Simulation summary

Formula  Symmetry  System  Functional  Computed band gap [eV]
Ba2ScAuO6  Fm-3m  -  HSE06  2.9
Ta2SiP  P4mm  cell parameters taken from W2SiP  AM05  0.0